aluminum- and germanium-doped Pca2_1 HfO₂ with the two dopants on 12.5% and 6.25% of the cation sites respectively and 3.12% of the O sites vacant for charge compensation (fully relaxed (zero stress), one Hf₂₆Al₄Ge₂O₆₂ SQS realization, single ferroelectric domain, Voigt axes 1 ∥ long lattice vector and 3 ∥ P counted from fluorite) was studied in LDA (remark: not checked against measurements; the polar phase is strongly distorted; uncertain, as one strain is very soft), where its piezoelectric constant d33 equals -1.3 pm/V, its piezoelectric constant d31 equals 0.1 pm/V, its piezoelectric constant d32 equals -1.9 pm/V, its piezoelectric constant d15 equals 1.4 pm/V and its piezoelectric constant d24 equals 12.9 pm/V. Within PBEsol, gadolinium- and titanium-doped Pca2_1 HfO₂ with the two dopants on 12.5% and 6.25% of the cation sites respectively and 3.12% of the O sites vacant for charge compensation (fully relaxed (zero stress), one Hf₂₆Gd₄Ti₂O₆₂ SQS realization, single ferroelectric domain, Voigt axes 1 ∥ long lattice vector and 3 ∥ P counted from fluorite) (remark: not checked against measurements; the polar phase is strongly distorted) is found to have a piezoelectric constant d33 of -1.2 pm/V, a piezoelectric constant d31 of -1.0 pm/V, a piezoelectric constant d32 of -0.7 pm/V, a piezoelectric constant d15 of 0.7 pm/V, a piezoelectric constant d24 of 9.5 pm/V and a piezoelectric constant d33,f of a clamped film (along c) of -1.72 pm/V. Within r2SCAN+rVV10, wurtzite AlN co-doped with Be (25% of cation sites) and Hf (25% of cation sites) (σ = 0, monodomain, single SQS configuration, Al₂₄Be₁₂Hf₁₂N₄₈) (remark: this method missed its lab check) is found to have a piezoelectric constant d33 of 18.0 pm/V, a piezoelectric constant d31 of -6.6 pm/V, a piezoelectric constant d15 of -0.1 pm/V and a piezoelectric constant d33,f of a clamped film (along c) of 11.60 pm/V. Pca2₁ ZrO₂ with 6.25% Tb on cation sites, compensated by vacancies on 1.56% of O sites (fully relaxed (zero stress), one Zr₃₀Tb₂O₆₃ SQS realization, single ferroelectric domain, Voigt axes 1 ∥ long lattice vector and 3 ∥ P counted from fluorite) was studied in PBEsol (remark: not checked against measurements), where its piezoelectric constant d33 equals -1.9 pm/V, its piezoelectric constant d31 equals -0.1 pm/V, its piezoelectric constant d32 equals -3.5 pm/V, its piezoelectric constant d15 equals -0.7 pm/V, its piezoelectric constant d24 equals 12.1 pm/V and its piezoelectric constant d33,f of a clamped film (along c) equals -3.15 pm/V. polar o-ZrO₂ with 3.12% of the cations replaced by Sn (fully relaxed (zero stress), one Zr₃₁SnO₆₄ SQS realization, single ferroelectric domain, Voigt axes 1 ∥ long lattice vector and 3 ∥ P counted from fluorite) was studied in HSE06 (remark: not checked against measurements), where its piezoelectric constant d33 equals -2.1 pm/V, its piezoelectric constant d31 equals -6.3 pm/V, its piezoelectric constant d32 equals -2.4 pm/V, its piezoelectric constant d15 equals -5.2 pm/V, its piezoelectric constant d24 equals 6.6 pm/V and its piezoelectric constant d33,f of a clamped film (along c) equals -4.28 pm/V. wurtzite Al0.75Sc0.25N with compensating vacancies on 4.17% of the cation sites and compensating vacancies on 4.17% of the N sites (stress-free, one quasi-random Al34Sc12N46 cell, single domain) was studied in HSE06, where its piezoelectric constant d33 equals 27.2 pm/V, its piezoelectric constant d31 equals -8.2 pm/V, its piezoelectric constant d15 equals -1.7 pm/V and its piezoelectric constant d33,f of a clamped film (along c) equals 16.64 pm/V. In-doped wurtzite AlN with In on 25% of cation sites, confined to alternate (0001) planes (fully relaxed Al₃₆In₁₂N₄₈ supercell, single-domain) was studied in LDA (remark: the same calculation in r2SCAN+rVV10 missed its lab check), where its piezoelectric constant d33 equals 5.0 pm/V, its piezoelectric constant d31 equals -2.5 pm/V, its piezoelectric constant d15 equals -4.8 pm/V and its piezoelectric constant d33,f of a clamped film (along c) equals 3.55 pm/V. Within HSE06, wurtzite GaN co-doped with Zn (4.17% of cation sites) and Hf (4.17% of cation sites) (σ = 0, monodomain, single SQS configuration, Ga₄₄Zn₂Hf₂N₄₈) (remark: the same calculation in r2SCAN+rVV10 missed its lab check) is found to have a piezoelectric constant d33 of 3.2 pm/V, a piezoelectric constant d31 of -1.6 pm/V, a piezoelectric constant d15 of -3.0 pm/V and a piezoelectric constant d33,f of a clamped film (along c) of 2.36 pm/V.